SnGe₅ (010) (P2₁/m, No. 11), slab thickness 8.2 Å, H-passivated | hybrid DFT (HSE06) | theoretical smallest direct gap: 1.738 eV
MgLa₂Al (P4/mmm, No. 123) | hybrid DFT (HSE06) | density of states within about 0.4 eV of the Fermi level: 0.627 states/eV per atom
K₃RbAl₄As₄O₂ (P1, No. 1) | SevenNet-0+D3(BJ) (machine-learned potential) | transverse speed of sound in a polycrystal: 2.086 km/s | elastic Debye temperature: 243.9 K
Ti₃WAl₂C₂ (P3m1, No. 156), Ag_Ti (site 2 of 3), 1 out of 12 | AM05 (remark: doubtful: it includes the strain energy of another functional's geometry) | substitution energy: 4.1 eV
rhombohedral perovskite LaCuO₃, Sc_La, 1 out of 8 | DFT (r2SCAN) (remark: doubtful: the result may have an error that comes from the set-up or the analysis) | mean distance from the doped site to its 9 nearest neighbours: 2.476 Å
Cs₂CuAuCl₆ (I4/mmm, No. 139), F_Cl (next to 1 Au), 1 out of 18 | r2SCAN+D3(BJ) | substitution energy: -0.9 eV
rock salt strontium monosulfide | DFT (PBEsol) | static permittivity: 11; vs expt.: static permittivity = 9.4
Ta₅Fe (110) (P4/mmm, No. 123), 9.0 Å thin film | hybrid DFT (HSE06) | work function: 4.8 eV
InGa2Al5N8 (Pmm2), neutral Al vacancy (site 4 of 4), 32-atom cell, from the pure elements | AM05 (remark: doubtful: it includes the strain energy of another functional's geometry) | defect formation energy: 7.3 eV
Co₃Al₂Si (110) (P4/mmm, No. 123), 5.9 Å thin film | HISS (remark: doubtful: it includes the strain energy of another functional's geometry) | surface energy: 1.7 J/m2
Y2Ni3 (Cmce) | hybrid DFT (HSE06) | density of states within about 0.2 eV of the Fermi level: 0.482 states/eV per atom
ZrCu₂Zn (110) (Fm3̄m, No. 225), 10.8 Å thin film | DFT-LDA | density of states within about 0.2 eV of the Fermi level: 0.489 states/eV per atom
copper germanium selenide (Cu₂GeSe₃) (P31m, No. 157), Bi_Ge, 1 out of 6 | DFT (r2SCAN) | density of states within about 0.4 eV of the Fermi level: 0.383 states/eV per atom
In₅Ga₂P₂As₅ (Cm, No. 8), Ge_P (next to 1 Ga and 3 In), 1 out of 6 | PET-OMAD-S (machine-learned potential) | substitution energy: 1.3 eV
V₅Ga₃ (I4̄m2, No. 119) | PET-OMAD-S (machine-learned potential) | shear modulus (Hill average): 33.98 GPa | Young's modulus (Hill average): 95.03 GPa | elastic constant C11: 172.5 GPa | elastic constant C12: 169.9 GPa | elastic constant C13: 126.3 GPa | elastic constant C33: 212.1 GPa
LaYO₄ (010) (Cm, No. 8), 7.9 Å thin film | hybrid DFT (HSE06) | theoretical band gap: 4.0 eV
RuInO₄ (001) (P2/c, No. 13), 7.8 Å thin film | hybrid DFT (HSE06) (remark: not the ground state) | largest spin moment on one atom: 1.709 μB
Co₂Sn₃ (0001) (P6₃/mmc, No. 194), 6.3 Å thin film | DFT (r2SCAN) | work function: 4.2 eV
Sc2NO (C2/c), (001) surface, 8.9 Å film | hybrid DFT (HSE06) | work function: 1.7 eV
SrAu3Sn2 (C2/m), (110) surface, 9.2 Å film | DFT (r2SCAN) | work function: 3.6 eV
Mg₆BiSbN (F4̄3m, No. 216) | hybrid DFT (HSE06) | volume: 20 Å³/atom
YCuF₆ (R3̄, No. 148), Zn_Cu, 1 out of 4 | r2SCAN+rVV10 (remark: doubtful: it includes the strain energy of another functional's geometry) | substitution energy: -0.5 eV
Ba₂As (100) (I4/mmm, No. 139), 9.8 Å thin film | HSEsol | theoretical band gap: 0.0 eV
ZrPd₆In (P4/mmm, No. 123), Sc_Zr, 1 out of 4 | DFT (PBEsol) | substitution energy: 0.2 eV